Computed values

ordered Cd0.75Mg0.25Se (R3m, no. 160); r²SCAN; mean electron effective mass: 0.13 m_e
Hf5SnN8 (F-43m); PBEsol; computed band gap: 0.89 eV